First-principles data

With GGA-PBEsol, we obtain for a Hf atom occupying a Ta lattice site (3-fold site) in Nb2Ta2C3 [No. 160] (1 in 8) an a of 3.118 Å, a cell length c of 30.61 Å, a mean dopant-site bond length (CN = 3) of 2.203 Å and a relative variation of the volume per atom of 0.790 %.
Calculations on the h-Al2Ti(010) surface (18.2 Å film) with r²SCAN yield a work function φ of 4.34 eV.
Calculations on the NiPtGeSi(010) surface [No. 11] (3.6 Å film) with PET-OMat-S (machine-learned potential) yield a surface formation energy of 0.95 J m-2.
With PBE+D3(BJ), we obtain for Mg4H2O5 [No. 164] a formation energy per atom of -2.37 eV atom⁻¹.
With LDA, we obtain for the NiCo2Si6(11-20) surface [No. 164] (3.8 Å film) (remark: doubtful: it includes the strain energy of another functional's geometry) a surface formation energy of 1.94 J m-2.
Calculations on InBi2SbTe6 [No. 8] with r2SCAN0+D4 yield a theoretical energy band gap of 0.85 eV.
With GGA-PBEsol, we obtain for GaScN2 [No. 156] a mass density of 4.650 g/cm3, an average distance from each atom to its closest neighbor of 1.997 Å, an a of 3.328 Å, a cell length c of 15.94 Å and an average bond length from Ga to its 4 closest atoms of 1.992 Å.
With r2SCAN+rVV10, we obtain for a neutral Cd monovacancy (site 1 of 4) in Zn2Cd4PtPd [No. 25] (32-atom cell) a density of states within about 0.4 eV of the Fermi energy of 0.331 states/eV per atom.
Calculations on a (010) film of Sc2Pt3Si2 (about 9 Å thick, with Lu for the outermost Sc) with GGA-PBEsol yield a work function φ of 3.54 eV.
Calculations on the 2H-silicon carbide(10-10) surface (8.0 Å film, hydrogen-capped) with GGA-PBEsol yield an ionization energy of 4.98 eV.
With GGA-PBEsol, we obtain for Ni2RuSi3 [No. 115] a density of states within about 0.4 eV of the Fermi energy of 0.630 states/eV per atom.
Calculations on neutral C in an interstitial position in nevskite (bismuth monoselenide) (36-atom cell) with LDA (remark: doubtful: the moment doesn't fit the electron count, so bands are partly filled on this k-mesh) yield a cell spin magnetic moment of 1.329 μ_B and a maximum site-projected spin moment of 0.452 μ_B.